{"formula": "amorphous MoO3 with 4.1 OH per nm² (a model of molybdenum's native oxide), carrying the product of Ru(PhEt)(Et-chd) → Ru(PhEt)* + Et-chd", "case": "reaction Ru(PhEt)* + H2 → RuH(PhEt·H)*, 1.46 nm² supercell, gas pressure 10 Pa", "xc": "transition-state theory on HSE06-D3(BJ)//r2SCAN+rVV10", "remark": "not checked against measurements; a lower path may exist; a structure isn't fully relaxed; an approximate top, which may be no true saddle; includes a rearrangement of the surface; its electronic state is in doubt; one patch of a glass that a learned potential made; the precursor's own reaction is doubtful; the product can fall back, so it assumes a further step that takes 1 s; with estimated vibrations", "log10 of the net turnover frequency in s⁻¹ at 150 °C, neglecting competing reactions": -6.9, "log10 of the net turnover frequency in s⁻¹ at 250 °C, neglecting competing reactions": -7.6, "log10 of the net turnover frequency in s⁻¹ at 350 °C, neglecting competing reactions": -8.1, "log10 of the net turnover frequency in s⁻¹ at 450 °C, neglecting competing reactions": -8.4}
{"formula": "clean W(110)", "case": "reaction [C4H9S]* + TaCl5 → Cl* + [C4H9S]TaCl4 at a full inhibitor layer of butanethiol (bound by BuSH → C4H9S* + ½ H2; 6.1 per nm²), less one molecule per cell,, 1.48 nm² supercell, gas pressure 10 Pa", "xc": "transition-state theory on rev-vdW-DF2//r2SCAN+rVV10", "remark": "not checked against measurements; from a constrained structure, not a true saddle; other bonds change too; the reference layer relaxed to a lower form; the top may be a constrained point on the way into the layer; with estimated vibrations", "log10 of the reactive uptake coefficient at 400 °C": -8.3}
{"formula": "a-SiO2 with a surface OH coverage of 4.1 per nm²", "case": "reaction O-[C3H9Si]* + AlH3(NMe3) → O-AlH2(NMe3)* + [C3H9Si]H (AlH3(NMe3) = trihydrido(trimethylamine)aluminium) at a full inhibitor layer of (dimethylamino)trimethylsilane (bound by SiMe3(NMe2) + H* → SiC3H9* + C2H7N; 2.8 per nm²), less one molecule per cell,, 1.45 nm² supercell, gas pressure 10 Pa", "xc": "transition-state theory on HSE06-D3(BJ)//r2SCAN+rVV10", "remark": "not checked against measurements; from a constrained structure, not a true saddle; one patch of a glass that a learned potential made; the slab has a lower form; with estimated vibrations", "log10 of the net turnover frequency in s⁻¹ at 150 °C, neglecting competing reactions": -6.2, "log10 of the net turnover frequency in s⁻¹ at 250 °C, neglecting competing reactions": -5.2, "log10 of the net turnover frequency in s⁻¹ at 350 °C, neglecting competing reactions": -4.5}
{"formula": "clean Mo(110)", "case": "reaction C8H17S* → C8H16 + SH* at a full inhibitor layer of 1-octanethiol (bound by OctSH → C8H17S* + ½ H2; 5.9 per nm²), 1.54 nm² of surface per supercell", "xc": "r2SCAN+rVV10", "bond distance of the new H-S bond in the final state [Å]": 1.39}
{"formula": "TiN(100) (clean surface)", "case": "reaction [CH3O]* + Mo(cht)(CO)3 → [CH3O]Mo(cht)(CO)2* + CO (Mo(cht)(CO)3 = tricarbonyl(cycloheptatriene)molybdenum) at a full inhibitor layer of trimethoxy(propyl)silane (bound by Si(nPr)(OMe)3 → SiC5H13O2* + CH3O*; 1.7 per nm²), 1.78 nm² of surface per supercell", "xc": "r2SCAN+rVV10", "remark": "a spectator ligand has slipped on or left its metal; an unconfirmed saddle", "Bader atomic charge of the O atom taking part in the reaction, at the transition state [e]": -1.21, "Bader atomic charge of the Mo atom taking part in the reaction, at the transition state [e]": 1.44, "Bader atomic charge of the C atom taking part in the reaction, at the transition state [e]": 1.14}
{"formula": "disordered RuO2 adlayer on Ru(0001) with surface OH coverage of 3.8 per nm² (model of native RuOx on Ru)", "case": "reaction [C4H9S]* + MoCl5 → Cl* + [C4H9S]MoCl4 at a full inhibitor layer of butanethiol (bound by BuSH + OH* → C4H9S* + H2O; 3.8 per nm²), less one molecule per cell,, 1.57 nm² of surface per supercell", "xc": "r2SCAN+rVV10", "remark": "not checked against measurements; from a constrained structure, not a true saddle; its electronic state is in doubt; one patch of a glass that a learned potential made; the reference layer relaxed to a lower form", "ΔE‡ relative to the separated reactants [eV]": -0.89}
{"formula": "a-HfO2 with a surface OH coverage of 6.7 per nm²", "case": "reaction HfCl4 → HfCl3* + Cl* at a full inhibitor layer of benzoic acid (bound by PhCOOH + OH* → C7H5O2* + H2O; 5.0 per nm²), 1.19 nm² of surface per supercell", "xc": "r2SCAN+rVV10", "remark": "not checked against measurements; a higher saddle may lie on the way; one patch of a glass that a learned potential made", "ΔE‡ relative to the separated reactants [eV]": 2.01, "activation energy from the adsorbed state [eV]": 2.45, "transition-state energy difference between the inhibited and uninhibited surfaces (inhibited − uninhibited, each at its best site) [eV]": 4.29}
{"formula": "bare Cu(111)", "case": "reaction [C4H9S]* + TiI4 → I* + [C4H9S]TiI3 at a full inhibitor layer of butanethiol (bound by BuSH → C4H9S* + ½ H2; 6.1 per nm²), 1.48 nm² cell", "xc": "optB88-vdW//r2SCAN+rVV10", "remark": "not checked against measurements; the separated products may be too high", "energy of the separated products relative to the separated reactants [eV]": 0.36}
{"formula": "β-Si3N4(0001) with 6.0 OH and 6.0 NH per nm², carrying the product of O-H* + Ru(EtCp)(NC4H4) → O-Ru(EtCp)* + pyrrole", "case": "reaction Ru(EtCp)* + H2 → RuH(EtCp)* + H* (with that H on an atom that held the fragment), 1.50 nm² cell, gas at 10 Pa", "xc": "transition-state theory on r2SCAN+rVV10", "remark": "not checked against measurements; the product can fall back, so it assumes a further step that takes 1 s; the slab has a lower form", "log10 of the net turnover frequency in s⁻¹ at 150 °C, neglecting competing reactions": -10.2, "log10 of the net turnover frequency in s⁻¹ at 250 °C, neglecting competing reactions": -10.4, "log10 of the net turnover frequency in s⁻¹ at 350 °C, neglecting competing reactions": -10.5, "log10 of the net turnover frequency in s⁻¹ at 450 °C, neglecting competing reactions": -10.6}
{"formula": "Si0.5Ge0.5(100):OH,H with OH on Si and H on Ge in each dimer, alternating sides along the row", "case": "tetrakis(dimethylamido)hafnium adsorbed, 1.22 nm² of surface per supercell", "xc": "HSE06-D3(BJ)//r2SCAN+rVV10", "remark": "not checked against measurements; one random arrangement of the alloy", "adsorption energy for molecular (undissociated) adsorption, negative if favourable [eV]": -1.15}
{"formula": "clean Rh(111)", "case": "reaction MoO2Cl2 → MoOCl2* + O*, 0.99 nm² supercell, gas pressure 10 Pa", "xc": "transition-state theory on r2SCAN+rVV10", "remark": "this method missed its lab check on sticking probabilities; r2SCAN+rVV10's magnetism here may be an artefact; with estimated vibrations", "log10 of the prefactor of the reaction from the adsorbed state in s⁻¹ at 250 °C": 13.0, "common logarithm of the forward reaction rate coefficient (per second, from the adsorbed state) at 250 °C": 6.1}
{"formula": "bare Ru(0001)", "case": "bis(ethylcyclopentadienyl)ruthenium adsorbed on a full inhibitor layer of butyl(dimethylamino)dimethylsilane (bound by SiMe2(nBu)(NMe2) → SiC8H20N* + ½ H2; 1.9 per nm²), less one molecule per cell,, 1.57 nm² cell", "xc": "rev-vdW-DF2//r2SCAN+rVV10", "remark": "not checked against measurements; the inhibitors move aside, over an unknown barrier", "adsorption energy for molecular (undissociated) adsorption, negative if favourable [eV]": -0.64}
{"formula": "Si(100)-(2×1), with one OH and one H on each dimer, and every OH on the same side of the row", "case": "reaction O-H* + Hf(MeCp)2Me(OMe) → O-Hf(MeCp)2Me* + MeOH (Hf(MeCp)2Me(OMe) = methoxo(methyl)bis(methylcyclopentadienyl)hafnium), 1.18 nm² cell, gas at 10 Pa", "xc": "transition-state theory on ωB97M-V//r2SCAN+rVV10", "remark": "not checked against measurements", "Ea,des of the gaseous product at 250 °C (Arrhenius) [eV]": 0.61, "log10 k_des (k_des in s⁻¹) for the gaseous product at 250 °C": 11.2}
{"formula": "rutile SnO2(110) terminated by 4.7 terminal and 4.7 bridging OH groups per nm²", "case": "reaction O-H* + HfCl4 → O-HfCl3* + HCl, 1.29 nm² supercell, gas pressure 10 Pa", "xc": "transition-state theory on rev-vdW-DF2//r2SCAN+rVV10", "remark": "not checked against measurements; sensitive to the slab's thickness", "Ea,des of the gaseous product at 250 °C (Arrhenius) [eV]": 0.30, "log10 k_des (k_des in s⁻¹) for the gaseous product at 250 °C": 12.6}
{"formula": "Ru(0001) versus a-HfO2, both bare", "case": "initial uptake of tricarbonyl(2,3-dimethylbutadiene)ruthenium with no inhibitor, partial pressure of the precursor: 10 Pa", "xc": "transition-state theory on r2SCAN+rVV10 (no better than guessing on published processes)", "remark": "this method missed its lab check on sticking probabilities; first steps on ideal surfaces, not a film's selectivity; one patch of a glass that a learned potential made; the limits are for a further step that takes 1 s or no time; this approach missed its lab check on selectivity; uptake on Ru(0001) may be too high", "lower limit of the decimal logarithm of the uptake rate on Ru(0001) relative to that on bare HfO2 at 150 °C": 0.0, "lower limit of the decimal logarithm of the uptake rate on Ru(0001) relative to that on bare HfO2 at 250 °C": 0.2, "lower limit of the decimal logarithm of the uptake rate on Ru(0001) relative to that on bare HfO2 at 350 °C": 1.0, "upper bound on log10 of the ratio of the uptake rate on Ru(0001) to that on bare HfO2 at 150 °C": 1.8, "upper bound on log10 of the ratio of the uptake rate on Ru(0001) to that on bare HfO2 at 250 °C": 5.5, "upper bound on log10 of the ratio of the uptake rate on Ru(0001) to that on bare HfO2 at 350 °C": 7.0}
{"formula": "amorphous Ta2O5 with 4.7 OH per nm²", "case": "MoCl5 adsorbed on a full inhibitor layer of acetic acid (bound by AcOH + OH* → C2H3O2* + H2O; 3.9 per nm²), 1.27 nm² cell, gas at 10 Pa", "xc": "transition-state theory on HSE06-D3(BJ)//r2SCAN+rVV10", "remark": "not checked against measurements; one patch of a glass that a learned potential made; the slab has a lower form; with estimated vibrations", "log10 θeq of the intact molecule at 400 °C, neglecting reactions": -2.7}
{"formula": "wurtzite ZnO(0001) surface hydroxylated with 5.6 OH/nm² at bridging sites", "case": "HfCl4 adsorbed on a full inhibitor layer of aniline (bound by aniline + OH* → C6H6N* + H2O; 4.9 per nm²), less one molecule per cell,, 1.44 nm² supercell, gas pressure 10 Pa", "xc": "transition-state theory on r2SCAN+rVV10", "remark": "not checked against measurements; the polar slab has an unscreened field; with estimated vibrations", "log10 θeq of the intact molecule at 250 °C, neglecting reactions": -8.0}
{"formula": "wurtzite CoO(0001) with 5.7 bridging OH per nm² (a model of cobalt's native oxide)", "case": "reaction Ru(tmm)(CO)3 → Ru(tmm)(CO)2* + CO (Ru(tmm)(CO)3 = tricarbonyl(trimethylenemethane)ruthenium) at a full inhibitor layer of 3-hexyne (bound by hexyne + H* → C6H11*; 2.8 per nm²), less one molecule per cell,, 1.40 nm² cell", "xc": "HSE06-D3(BJ)//r2SCAN+rVV10", "remark": "not checked against measurements; an unconfirmed saddle", "ΔE‡ relative to the separated reactants [eV]": 1.61, "activation energy from the adsorbed state [eV]": 2.28, "transition-state energy difference between the inhibited and uninhibited surfaces (inhibited − uninhibited, each at its best site) [eV]": 0.42}
{"formula": "amorphous WO3 with 4.1 OH per nm² (a model of tungsten's native oxide), carrying the product of O-H* + Ru(EtCp)(NC4H4) → O-Ru(EtCp)* + pyrrole", "case": "reaction Ru(EtCp)* + H2 → RuH(EtCp)* + H* (with that H on an atom that held the fragment), 1.46 nm² supercell, gas pressure 10 Pa", "xc": "transition-state theory on rev-vdW-DF2//r2SCAN+rVV10", "remark": "not checked against measurements; one patch of a glass that a learned potential made; the reference surface relaxed to a lower form", "log10 of the rate constant of the reverse reaction in s⁻¹ at 250 °C": 9.9}
{"formula": "(0001)-oriented 4H-SiC whose topmost Si atoms each carry one chemisorbed H", "case": "reaction Mo(PhEt)2 → Mo(PhEt)* + PhEt (Mo(PhEt)2 = bis(ethylbenzene)molybdenum), 0.98 nm² of surface per supercell", "xc": "HSE06-D3(BJ)//r2SCAN+rVV10", "remark": "not checked against measurements; a structure isn't fully relaxed; on the hexagonally stacked one of this polytype's two terraces; the gaseous product is hardly bound there", "E(adsorbed products) − E(separated reactants) [eV]": 0.79}
{"formula": "bare TaN(100) (cubic, distorted)", "case": "reaction Mo(cht)(CO)3 → Mo(cht)(CO)2* + CO* (Mo(cht)(CO)3 = tricarbonyl(cycloheptatriene)molybdenum), 1.54 nm² of surface per supercell", "xc": "RPBE//r2SCAN+rVV10", "remark": "r2SCAN+rVV10 missed its lab check on barriers; a structure isn't fully relaxed; its electronic state is in doubt; the ideal slab's distortion is peculiar to this cell", "ΔE‡ relative to the separated reactants [eV]": 1.26}
{"formula": "bare Pt(111)", "case": "tetrakis(dimethylamido)hafnium adsorbed on a full inhibitor layer of acetic acid (bound by AcOH → C2H3O2* + ½ H2; 7.2 per nm²), 1.67 nm² cell, gas at 10 Pa", "xc": "transition-state theory on optB88-vdW//r2SCAN+rVV10", "remark": "not checked against measurements; with estimated vibrations", "log10 θeq of the intact molecule at 250 °C, neglecting reactions": -9.1}
{"formula": "amorphous TiO2 with 4.1 OH per nm², carrying the product of O-H* + Mo(NMe2)4 → O-Mo(NMe2)3* + HNMe2", "case": "reaction Mo(NMe2)3* + H2 → MoH(NMe2)2* + HNMe2, 1.46 nm² cell", "xc": "HSE06-D3(BJ)//r2SCAN+rVV10", "remark": "not checked against measurements; one patch of a glass that a learned potential made; the precursor's own reaction is doubtful", "E(adsorbed products) − E(separated reactants) [eV]": -0.21, "overall energy change from isolated reactants to isolated products (with annealing of the surface) [eV]": 0.73}
{"formula": "uncovered Cu(111) compared with a SiOCH surrogate, methylated amorphous SiO2 carrying 2.8 Si-bound CH3 and 1.4 OH per nm²", "case": "initial uptake of Si(NCO)4 with no inhibitor, partial pressure of the precursor: 10 Pa", "xc": "transition-state theory on rev-vdW-DF2//r2SCAN+rVV10 (no better than guessing on published processes)", "remark": "this method missed its lab check on sticking probabilities; first steps on ideal surfaces, not a film's selectivity; one patch of a glass that a learned potential made; the limits are for a further step that takes 1 s or no time; the slab may have a lower form; this approach missed its lab check on selectivity; uptake on Cu(111) may be too high", "lower bound on the orders of magnitude by which uptake is faster on Cu(111) than on SiOCH at 250 °C": -2.0, "lower bound on the orders of magnitude by which uptake is faster on Cu(111) than on SiOCH at 350 °C": -3.5, "maximum log10 ratio of uptake rates, Cu(111) over SiOCH, at 250 °C (upper bound)": 0.3, "maximum log10 ratio of uptake rates, Cu(111) over SiOCH, at 350 °C (upper bound)": 0.4}